HSE12s predicts that N4Nb7Ta (space group P3m1) has a density of states within about 0.4 eV of the Fermi level of 0.354 states/eV per atom. TASK gives Fe7Pd5Pt2 (space group P4/mmm) (fixed Fe7Pt2Ni5 cell) a density of states within about 0.4 eV of the Fermi level of 0.486 states/eV per atom, a spin polarisation near the Fermi level of -54.33 % and a largest spin moment on one atom of 3.133 μB. r²SCAN predicts that La4BiS7 (space group P-4m2) has a density of states within about 0.4 eV of the Fermi level of 0.221 states/eV per atom. TM predicts that Cs4CrSiBr12 (space group R-3m) has a density of states within about 0.4 eV of the Fermi level of 0.909 states/eV per atom, a spin polarisation near the Fermi level of 24.24 % and a largest spin moment on one atom of 2.504 μB. HISS predicts that Co4Ge4TaTi3 (space group Pmm2) has a density of states within about 0.4 eV of the Fermi level of 0.430 states/eV per atom. r²SCAN gives MoSiZr (space group Pnma) (+0.75% biaxial strain parallel to (001)) a density of states within about 0.4 eV of the Fermi level of 0.436 states/eV per atom, an energy relative to the unstrained cell of 2.035 meV/atom and a mean in-plane stress, positive in tension of 2.729 GPa. r²SCAN gives AlB5N4Sb2 (space group R3) a density of states within about 0.4 eV of the Fermi level of 0.048 states/eV per atom. BEEF-vdW gives Cu8PbPt6Sn (space group P-1) a density of states within about 0.4 eV of the Fermi level of 0.334 states/eV per atom. HSE predicts that Nb4Co3Ni3Cu2 (space group Pm) (+1.6% biaxial strain in the (001) plane) (remark: doubtful: this method may have relaxed the cell to another structure than the given one) has a density of states within about 0.4 eV of the Fermi level of 0.785 states/eV per atom. HISS gives GeIr4Si3Zr4 (space group Pm) ([100] axis strained uniaxially by -3%) (remark: doubtful: the cells may be in different spin or electronic states, so their differences needn't come from the stated change) a density of states within about 0.4 eV of the Fermi level of 0.409 states/eV per atom, an energy relative to the unstrained cell of 16.13 meV/atom and a uniaxial stress, positive in tension of -9.711 GPa. GGA-PBEsol predicts that Mn3P (space group I-4) (+1.6% uniaxial strain along [001], other dimensions held) (remark: doubtful) has a density of states within about 0.4 eV of the Fermi level of 1.171 states/eV per atom, a spin polarisation near the Fermi level of -3.53 %, a largest spin moment on one atom of 0.828 μB, an energy relative to the unstrained cell of 3.612 meV/atom and a uniaxial stress, positive in tension of 6.296 GPa. vdW-DF2 gives CoIn2 (space group Fddd) a density of states within about 0.4 eV of the Fermi level of 0.920 states/eV per atom.